Simulation summary

According to r²SCAN+U, Pb2PtPuO6 (space group C2/m) has an average QTAIM charge of Pb of 1.43 e, an average QTAIM charge of Pt of 1.09 e, an average QTAIM charge of Pu of 2.52 e and an average QTAIM charge of O of -1.08 e.